First-principles data

[r2SCAN + T-matrix and Boltzmann transport] alpha-germanium, point defect O_Ge, charge -2, O relaxed off the site, like an interstitial beside a vacancy, no free-carrier scattering, 1e20 defects/cm³ (remark: this method missed its lab check on dopants that give free carriers; rough, as its electronic state depends on the k-points; rough, as an atom is too loosely held to be harmonic; sensitive to a small gap between the defect's levels): phonon thermal conductivity degradation (T = 300 K) = 62 %, additional thermal resistivity at 300 K = 27 m K/kW
[LAK] LaZn4 (Cmcm), r2SCAN structure, axes c < a < b: v_F (Fermi-surface average) = 5.50 ×10⁵ m/s
[r2SCAN+rVV10] amorphous CaMgSi2O6, reaction Ca-O + H2O → Ca-OH + H-O of one molecule with one Ca-O bond, at one 2.24 Å bond picked for a low transition state, with the attacked Ca bonded to 5 O, and the leaving O to 1 Si, 1 Mg and 1 Ca at angles of 99° and 107° to the bond (remark: a learned potential made the glass; other bonds change too): zero-point shift in the energy of the molecular precursor state at the bond (free gas and empty glass as reference) = 0.09 eV
[r2SCAN on HSE06 geometries] c-elemental silicon, (H_i + Fe_i) complex, charge +1, spin 1, about Cs symmetry, nucleus: Fe with 9 Si at 2.30 to 2.83 Å, part of the defect and with the most spin: spin density integrated over the atom's Voronoi cell = 2.102 electrons
[RPBE//rev-vdW-DF2] reaction Ni(CH3N(CH2)CH2CH(CH3)O)(dmap)* → Ni(dmap)* + CH3N(CH2)CH2CH(CH3)O* on Ni-terminated δ-Ni2Si(100) (axes b < a < c), dmap: 1-dimethylamino-2-propoxide (remark: the saddle has no imaginary mode on a rigid slab): forward activation barrier from the adsorbed reactant = 0.45 eV
[PBEsol] perovskite SrTiO3 with 1 Ga and 1 Ta both substituting for Ti per 4 formula units, lowest arrangement found, stress-free, space group P4, pseudocubic axes a ≤ b ≤ c, single domain at 0 K and fixed strain (remark: the same calculation in r2SCAN+rVV10 missed its lab check; functionals disagree on whether it's polar; the cell is polar, so this may be a frozen ferroelectric's response; omits the quantum motion that keeps real SrTiO3 non-polar): average static dielectric constant = 87.4, total (electronic + ionic) dielectric constant along a = 92.0, static dielectric constant along b = 92.0, static permittivity ε_c = 78.2
[ωB97M-V/SMD//B3LYP-D4] oxidation of SiH(GeH3)2-H (a cluster analogue of SiGe) at its Si-H bond by ethaneperoxoic acid in aqueous media, 3 further explicit waters, etchant at 1 mol/L, one-step oxidation (remark: this method missed its lab check): E_el(reactant complex) − E_el(separated reactants) = -30.1 kJ mol⁻¹, electronic energy of the post-reaction complex with respect to the separated reactants = -453.1 kJ mol⁻¹
[r2SCAN-D4/SMD//B3LYP-D4] the aqueous oxidation of the Ge-Te bond of GeH2(OH)-TeGeH3 (a cluster model of GeTe) by Br2, 3 further explicit waters, etchant at 1 mol/L, multistep oxidation (remark: this method missed its lab check; rough, as its top isn't a saddle): activation free energy at 25 °C (largest rise from the reactants or any earlier minimum) = 29.6 kJ mol⁻¹, decadic logarithm of the Eyring–Polanyi rate per bond in s⁻¹ at 25 °C with etchant at 1 mol dm⁻³ = 7.6